With r2SCAN meta-GGA, we obtain for orthorhombic Lu3SbO7 (Cmcm, orthorhombic) a volume of 12.7 A^3/atom.
With r²SCAN+rVV10, we obtain for triclinic LiV6Se8 (P1, triclinic) a volume of 20.1 A^3/atom.
Calculations on Ba24HoSc23O60 (Pm) with r2SCAN meta-GGA yield a volume of 15.7 A^3/atom.
Calculations on tetragonal CaMg30TiO32 (P4/mmm, tetragonal) with r²SCAN+U yield a volume of 9.5 A^3/atom.